First-principles data

formula	case	method	remark	result
GaAs	point defect Sr<sub>Ga</sub>, dopant-favourable growth limit, (Δμ_Sr, Δμ_Ga) = (-2.41, -0.72) eV with respect to the elements	r2SCAN with HSE06 band edges	not converged with the cell's size; not checked against measurements	defect formation energy at the valence band maximum (q = +1) 2.95 eV; defect formation energy at the valence band maximum (q = -1) 3.46 eV; formation energy (E<sub>F</sub> = E<sub>g</sub>/2) 2.79 eV
amorphous Al2O3 with 7.2 OH per nm²	reaction BuPO3H2 → O2P(OH)Bu* + H* (by O-H scission; BuPO3H2 = butylphosphonic acid), 1.11 nm² cell	r2SCAN+rVV10	one patch of a glass that a learned potential made; other bonds change too; the slab has a lower form	d<sub>TS</sub>(H–O) of the bond formed in the reaction 1.27 Å; d<sub>TS</sub>(O–Al) of the bond formed in the reaction 1.86 Å; d<sub>TS</sub>(O–H) of the bond cleaved in the reaction 1.18 Å; lower bound for the imaginary normal-mode frequency of the first-order saddle point 524 cm⁻¹
(22-45) twin interface in WC-type MoP	-	r2SCAN + Landauer transport	this method missed its lab check on pure metals' clean boundaries	specific resistance 1.95 fΩ m²; average electron reflection coefficient 58.1 %; Landauer–Büttiker conductance per unit area 0.2980 ×10¹⁵ S/m²
Cu(100) surface alloy with 25 at.% Ir in the outermost layer	-	RPBE	the added element's arrangement is assumed	E<sub>vac</sub> − E<sub>F</sub> 4.8 eV
gas-phase dissociative ionization e⁻ + GeCl3(dmp) → GeCl2(dmp)⁺ + Cl + 2 e⁻	dmp: 3-dimethylaminopropyl	B2GP-PLYP-D3(BJ)//ωB97X-D3(BJ)	not checked against measurements	thermochemical onset at 0 K 8.98 eV
amorphous In-Zn oxide (In:Zn = 5:1)	O atom (bonded to 2 In and 1 Zn; 2.72 Å from the defect) at interstitial H (charge -1; as H on metal; nearest metals Zn at 1.6 Å, In at 1.9 Å, In at 2.9 Å, Zn at 3.1 Å and In at 3.5 Å)	r2SCAN	not checked against measurements; a learned potential made the glass; usually not the lowest form at this charge; without the cell's charged background, about 0.2 eV higher per unit of positive charge; with the core hole its sign may differ	initial-state ΔBE(O 1s) vs. the O mean in the defect-free film -0.38 eV; O 1s binding energy shift in the initial-state approximation, relative to the same atom without the defect 0.04 eV
nitrogen substituting for oxygen in amorphous InGaZnO<sub>4</sub>	where the host O had one 1.91 Å bond to Zn and three bonds to In of 2.16, 2.16 and 2.29 Å	HSE06	a learned potential made the glass; not checked against measurements, and a related check on crystals missed; a single hole may be bound too weakly; one site in one model	E<sub>c</sub> − ε(0/+) 1.34 eV; E<sub>c</sub> − ε(-/0) 1.01 eV; ε(0/+) − E<sub>v</sub> 1.14 eV; ε(-/0) − E<sub>v</sub> 1.47 eV
4H-SiC	V<sub>Si</sub>-C<sub>Si</sub>, 4H polytype, charge -1, spin 3/2, on the hexagonal site of Si and the quasi-cubic site of Si, about Cs symmetry, nucleus: C with 1 C at 1.69 Å and 3 Si at 1.93 to 1.94 Å, 2.73 Å from the atom with the most spin	HSE06	-	carbon-13 contact hyperfine coupling 12.3 MHz; b(¹³C) (where A∥ = a + 2b) -0.80 MHz; Voronoi spin population of the atom 0.067 electrons; net s-electron spin within the atom's projector augmented-wave sphere 0.006 electrons; PAW-sphere p spin population of the atom 0.039 electrons
diamond (C)	point defect Ge<sub>C</sub>, with 1 × 10²⁰ cm⁻³ of charge-neutral defects	r2SCAN + T-matrix and Boltzmann transport	this method missed its lab check	loss of lattice thermal conductivity (LTC) at 300 K 75 %; 1/κ<sub>defective</sub> − 1/κ<sub>pristine</sub> at 300 K 1.3 m K/kW
gas-phase reaction TiCl(OiPr)3 → Ti(OiPr)3 + Cl	-	r2SCAN-D4//PBE0-D3(BJ)	-	enthalpy of bond dissociation at 298 K 451.5 kJ mol⁻¹
amorphous multicomponent oxide with In, Ga and Zn cations in a mole ratio of 4:2:3	O atom (bonded to 1 In, 1 Ga and 1 Zn; 3.34 Å from the defect) (the lower in coupling of 2 such) at an O vacancy holding one H (charge -1; as H on metal; the missing O was bonded to 2 In and 2 Zn; nearest metals In at 2.1 Å, Zn at 2.2 Å, Zn at 2.3 Å, In at 2.4 Å and In at 2.8 Å)	r2SCAN	such values missed their lab check; a learned potential made the glass; it may ionize in a larger cell; metals trap two of the electrons, and in HSE06 such forms are almost never as stable as charge +1	oxygen-17 quadrupolar coupling C_Q 4.15 MHz; electric field gradient asymmetry parameter 0.30
gaseous OsI4⁻	quartet, anion of: osmium tetraiodide	B2GP-PLYP-D3(BJ)//ωB97X-D3(BJ)	-	sextet energy relative to the quartet (without ZPE) 0.19 eV; electronic energy of the S = 1/2 state relative to the S = 3/2 state 0.09 eV
reaction Al(C2H5)2(Cp)* → Al(C2H5)(Cp)* + C2H5* on Al-terminated γ-TiAl(110)	-	rev-vdW-DF2	this method puts whole depositions too far uphill	reaction energy with each species adsorbed separately -0.21 eV
Be–Al pair (neutral atoms, isolated)	lowest-energy electronic state found	scalar-relativistic r2SCAN	-	E(HOMO) at a distance of 0.25 Å -7.00 eV; E(HOMO) at a distance of 0.3 Å -6.85 eV; E(HOMO) at a distance of 0.35 Å -6.28 eV; E(HOMO) at a distance of 0.4 Å -6.26 eV; E(HOMO) at a distance of 0.45 Å -6.11 eV; E(HOMO) at a distance of 0.5 Å -5.88 eV
α-cristobalite SiO<sub>2</sub>(101) with a surface F concentration of 4.9 × 10¹⁴ atoms/cm²	etch step (*O)3SiF + CHF3(g) → (*O)2SiF2 + *OCHF2 (CHF3 breaking the Si-O back bond), A<sub>cell</sub> = 1.63 nm²	r2SCAN+rVV10	-	dipole change Δμ per cell along the outward surface normal (adsorbed-product state minus starting surface) 0.12 e Å
monoclinic (P21/c) Hf0.5Zr0.5O2 with Sc on 6.25% of the cation sites and compensating vacancies on 1.56% of the O sites	clamped to the polar phase's (111) plane at +2% biaxial strain, in its own lowest orientation, one quasi-random Hf15Zr15Sc2O63 cell	r2SCAN+rVV10	-	density (ρ) 7.958 g/cc; effective polar phonon frequency 341 cm⁻¹
an isolated pair of neutral Ti and Ta atoms	lowest electronic state found, relative to the separate atoms	scalar-relativistic MP2	not checked against measurements; lacks spin-orbit coupling, which matters here	pair potential V(r) at r = 1.1 Å 74.33 eV; pair potential V(r) at r = 1.2 Å 43.18 eV
F–Sb pair (neutral atoms, isolated)	lowest potential curve found, separated-atom asymptote set to zero	scalar-relativistic CCSD(T)	not checked against measurements	pair potential V(r) at r = 0.2 Å 8435.9 eV; pair potential V(r) at r = 0.25 Å 5192.9 eV; pair potential V(r) at r = 0.3 Å 3417.0 eV; pair potential V(r) at r = 0.35 Å 2381.1 eV; pair potential V(r) at r = 0.4 Å 1716.3 eV; pair potential V(r) at r = 0.45 Å 1249.5 eV
SiH3Cl adsorbed on Ru(0001), with a full layer of H in fcc hollows	coverage 0.99 per nm², intact	r2SCAN+rVV10	not checked against measurements	E<sub>ad</sub> (negative values indicate attraction to the surface) -0.31 eV
gas-phase reaction Ge(NH2)(NMe2)3 → Ge(NMe2)3 + NH2	-	CCSD(T)//PBE0-D3(BJ)	not checked against measurements	enthalpy of bond dissociation at 298 K 363.7 kJ mol⁻¹
Pb on S's site in free-standing monolayer 2H-WS2	-	r2SCAN+rVV10	not checked against measurements	formation energy when neutral (from fcc Pb and α-S) 3.24 eV
W(CO)6 adsorbed on hydroxylated monoclinic HfO2(-111), with 2.3 terminal OH, 2.3 bridging OH and 2.3 H2O per nm²	coverage 0.76 per nm², intact	ωB97M-V//r2SCAN+rVV10	not checked against measurements	E<sub>ad</sub> (negative values indicate attraction to the surface) -0.70 eV
monoclinic ZrO<sub>2</sub>	point defect Rh<sub>Zr</sub>, μ<sub>tot</sub>(q = -4) = 1 μB, μ<sub>tot</sub>(q = -5) = 0 μB, q = -4 in a metastable atomic configuration	DD-r2SCAN	one charge is never the lowest (negative U); it has rearranged away from the named sites; a lower electronic state was found; such values missed their lab check	lattice relaxation energy in charge state -4, starting from the relaxed structure of charge state -5 1.09 eV; lattice relaxation energy in charge state -5, starting from the relaxed structure of charge state -4 1.82 eV
dissociation of adsorbed SiHF<sub>3</sub> into adsorbed SiF<sub>3</sub> and H on the Ni/Si-terminated NiSi(111) surface	-	rev-vdW-DF2	-	Si-H bond length in the transition state (breaking bond) 1.56 Å; transition-state imaginary-mode wavenumber with immobile slab atoms, sign dropped 73 cm⁻¹; net QTAIM charge on the adsorbate in the transition state -0.09 e; ZPE correction to the forward barrier -0.03 eV
outward diffusion of O at the Al-terminated RuAl(100) surface	1.4 O atoms/nm², from its most stable site 2.15 to 4.3 Å deep to that up to 2.15 Å deep	RPBE on rescaled rev-vdW-DF2 geometries	not checked against measurements	ZPE-uncorrected overall barrier 1.83 eV
the aqueous oxidation of the Si-Si bond of Si(OH)3-SiH2BH3⁻ (a cluster model of boron-doped silicon) by peracetic acid	3 further explicit waters, etchant at 1 mol/L, one-step oxidation	LC-ωPBE-D3(BJ)/SMD//B3LYP-D4	this method missed its lab check; the change with temperature is unreliable	log10 of the pseudo-first-order Eyring rate constant per bond in s⁻¹ at 80 °C and 1 mol/L etchant -6.2
gas-phase ion-pair formation e⁻ + HfCpCl2 → HfCpCl⁺ + Cl⁻ + e⁻	-	PBE0-D3(BJ)//ωB97X-D3(BJ)	not checked against measurements	thermochemical onset at 0 K 8.15 eV
Ru cluster with 4 atoms on Mo(110)	putative global minimum, unreacted with the surface	PBEsol	the same calculation in r2SCAN+rVV10 missed its lab check	island binding energy per atom with respect to well-separated adatoms (> 0 if bound) 0.12 eV; energy to remove one atom from the cluster as an isolated adatom 0.23 eV; E<sub>form</sub> per atom (vs. bulk metal) 0.44 eV; average binding energy per atom of the supported cluster, free-atom reference (positive = bound) 7.32 eV; dissociation energy into adsorbed 2-atom and 2-atom clusters 0.43 eV
an adatom of Y on free-standing monolayer 1T-SnS2	-	r2SCAN+rVV10	depends on the cell's size; not checked against measurements	E<sub>f</sub>^0 referenced to hcp yttrium -1.75 eV
argutite (GeO<sub>2</sub>)	V<sub>O</sub>-F<sub>O</sub>, energetically preferred configuration in each charge state	HSE06	the pair may not be bound; not checked against measurements	E<sub>f</sub>(strained) − E<sub>f</sub>(unstrained) for q = +3 at E<sub>F</sub> = E<sub>VBM</sub>, hydrostatic ΔV/V<sub>0</sub> = -1.5% 136 meV; E<sub>f</sub>(strained) − E<sub>f</sub>(unstrained) for q = +3 at E<sub>F</sub> = E<sub>VBM</sub>, hydrostatic ΔV/V<sub>0</sub> = +1.5% -159 meV; E<sub>form</sub>(ε<sub>biax</sub> = -2%) − E<sub>form</sub>(ε<sub>biax</sub> = 0), (001) plane, q = +3, E<sub>F</sub> = E<sub>V</sub> 124 meV; E<sub>form</sub>(ε<sub>biax</sub> = +2%) − E<sub>form</sub>(ε<sub>biax</sub> = 0), (001) plane, q = +3, E<sub>F</sub> = E<sub>V</sub> -367 meV; formation enthalpy change of the defect in charge state +3 with uniaxial loading along [100] to -1% strain, preferred orientation, Fermi energy at the valence-band edge 4 meV; formation enthalpy change of the defect in charge state +3 with uniaxial loading along [100] to +1% strain, preferred orientation, Fermi energy at the valence-band edge -62 meV
dissociation of adsorbed CHCHCHCHCH into adsorbed CHCHCHCCH and H on the Co/Si-terminated CoSi(100) surface	-	rev-vdW-DF2	this method missed its lab check	intrinsic activation energy of the surface step, from the adsorbed reactant 0.84 eV
NH incorporated substitutionally on the selenium sublattice of a free-standing InSe monolayer	-	dielectric-dependent range-separated hybrid r2SCAN	the defect holds the carrier little better than the perfect sheet does; such values missed their lab check	ε(0/+) − E<sub>v</sub> 0.21 eV; E<sub>c</sub> − ε(0/+) 2.97 eV; Fermi-level position of the +1/0 charge-state transition, with the vacuum level as zero -6.73 eV